Zr₂TlN MAX phase; SevenNet-0 (machine-learned potential); elastic constant C44: 27.42 GPa; Poisson's ratio (Hill average): 0.382; longitudinal speed of sound in a polycrystal: 4.194 km/s; transverse speed of sound in a polycrystal: 1.832 km/s; elastic Debye temperature: 234.6 K